Calculated properties

At the HSE06 level, Sr5(BO3)3Cl in C2221 shows a calculated band gap of 5.66 eV.